Computed values

Crystal	Space group	Case	Functional	Volume [Å³ per atom]
AgGe2Te3	C2/c	+1% equibiaxial strain in (010)	DFT-PBEsol	24.9